First-principles data

AgCuP2S6 [C2/c]
functional: r2SCAN
mean Bader charge (Ag): 0.47 e
mean Bader charge (Cu): 0.58 e
mean Bader charge (P): 1.46 e
mean Bader charge (S): -0.66 e